Computed values

Formula	Space group	Functional	Remark	Result
TbPO₄(110) (I4₁/amd)/4H SiC(10-10) interface	-	r2SCAN+rVV10	-	work of separation per unit area 0.948 J/m²; shortest nearest-neighbor distance across the interface 1.55 Å; potential step due to the interface dipole -0.968 eV
Cu₂SiS₃(010) (Cc)/InP(110) (F-43m) interface	-	r2SCAN+rVV10 with HSE06 band edges	-	valence band discontinuity ΔEv (positive if higher in Cu₂SiS₃) 0.0319 eV; conduction band discontinuity ΔEc (positive if higher in Cu₂SiS₃) 1.16 eV
W2Ni3P	R-3m	r2SCAN	the magnetic order is undecided	maximum local moment m_max 0.42 μ_B; saturation magnetization 0.23 T; absolute DOS spin polarization at EF 16 %; ferromagnetic stabilization energy relative to the lowest competing magnetic order 3 meV per magnetic atom
P42/mnm TiO2(100) on I4/mmm CaO2(001)	-	r2SCAN+rVV10 with HSE06 band edges	-	valence band discontinuity ΔEv (positive if higher in TiO₂) -0.622 eV; conduction band discontinuity ΔEc (positive if higher in TiO₂) -2.36 eV
ZrAl₃(001) (I4/mmm)/BaSnO₃(100) (Pm-3m) interface, fit 3	-	r2SCAN+rVV10	-	shortest nearest-neighbor distance across the interface 1.78 Å; potential step due to the interface dipole 0.383 eV
AgNbO₃/KNbO₃ heterostructure on a (001) AgNbO₃ substrate	-	a dielectric-dependent hybrid + SOC	-	valence band discontinuity ΔEv (positive if higher in AgNbO₃) 0.763 eV; calculated energy gap of AgNbO₃ 2.26 eV; calculated energy gap of KNbO₃ 2.96 eV
YZn(110) (Pm-3m)/SrF₂(111) (Fm-3m) interface	-	r2SCAN+rVV10	this method failed a lab check: work of separation	work of separation per unit area 0.808 J/m²
TaW₄ (11-2) surface	#12	r2SCAN	-	WF 4.8 eV
Fm-3m SrO(100) on P-3m1 Tm2O2S(01-11)	-	r2SCAN+rVV10	-	work of separation per unit area 0.912 J/m²; shortest nearest-neighbor distance across the interface 2.33 Å; potential step due to the interface dipole -1.62 eV
InO₆TeTl	#150	derived from HSE06 and from an estimate of the branch point (r2SCAN)	-	EBP − E_CBM (shifted) 1.110 eV
Ge₁₅O₃₂Pb (100) surface	#65	r2SCAN	-	specific surface energy 1.2 J/m²
Ge₉LiRb₃	#75	HSE06	-	calculated band gap 1.5 eV
AlB₂Zr₂	#187	r2SCAN	-	mass per unit volume 5.28 g/cm³; E_hull (compound itself excluded from the hull) 81 meV per atom; atomisation energy per atom 6.24 eV/atom; density of states at the Fermi level 0.30 per eV per atom
CdSe(110) (F-43m)/RuSb₂(010) (Pnnm) interface	-	r2SCAN+rVV10 with HSE06 band edges	-	valence band discontinuity ΔEv (positive if higher in CdSe) -0.662 eV; conduction band discontinuity ΔEc (positive if higher in CdSe) 0.207 eV
CaCo₂O₄	#11	r2SCAN	-	mean atomic volume 11 Å3/atom
Mg5Al2Te8	I-4m2	r2SCAN+rVV10	-	formation energy from the elements -0.8 eV/atom
Eu contact to Ge(001)	-	r2SCAN with HSE06 band edges	-	ΦBn 0.271 eV; ΦBp 0.382 eV
NaF(100) (Fm-3m)/AuBr(001) (P4₂/ncm) interface	-	r2SCAN+rVV10	-	work of separation per unit area 0.175 J/m²; shortest nearest-neighbor distance across the interface 3.09 Å; potential step due to the interface dipole -0.138 eV
LaORhSi	#129	r2SCAN	-	magnetic moment 0.0 μB/atom
NbRu(111) (P4/mmm)/KTaO₃(110) (Pm-3m) interface	-	r2SCAN+rVV10	this method failed a lab check: work of separation	work of separation per unit area 2.11 J/m²
In0.6875Ga0.3125As/In0.1875Al0.8125As0.875Sb0.125 on InP(001)	-	HSE06 + SOC	-	conduction band discontinuity ΔEc (positive if higher in In₀.₁₈₇₅Al₀.₈₁₂₅As₀.₈₇₅Sb₀.₁₂₅) 0.939 eV; valence band discontinuity ΔEv (positive if higher in In₀.₆₈₇₅Ga₀.₃₁₂₅As) 0.260 eV; calculated energy gap of In₀.₆₈₇₅Ga₀.₃₁₂₅As 0.477 eV; calculated energy gap of In₀.₁₈₇₅Al₀.₈₁₂₅As₀.₈₇₅Sb₀.₁₂₅ 1.68 eV
BeTe(110) (F-43m)/Si(110) (Fd-3m) interface	-	r2SCAN+rVV10 with HSE06 band edges	-	valence band discontinuity ΔEv (positive if higher in BeTe) -0.332 eV; conduction band discontinuity ΔEc (positive if higher in BeTe) 0.936 eV
GaSb₀.₉₃₇₅As₀.₀₆₂₅/Al₀.₇₅Ga₀.₂₅As₀.₀₆₂₅Sb₀.₉₃₇₅ heterostructure on a (001) GaSb substrate	-	HSE06 + SOC	-	conduction band discontinuity ΔEc (positive if higher in Al₀.₇₅Ga₀.₂₅As₀.₀₆₂₅Sb₀.₉₃₇₅) 0.547 eV; valence band discontinuity ΔEv (positive if higher in GaSb0.9375As0.0625) 0.365 eV; calculated energy gap of GaSb0.9375As0.0625 0.500 eV; calculated energy gap of Al₀.₇₅Ga₀.₂₅As₀.₀₆₂₅Sb₀.₉₃₇₅ 1.41 eV
BeSe(100) (F-43m)/CaWO₄(001) (I4₁/a) interface	-	r2SCAN+rVV10	-	work of separation per unit area 1.35 J/m²; shortest nearest-neighbor distance across the interface 1.64 Å; potential step due to the interface dipole 1.23 eV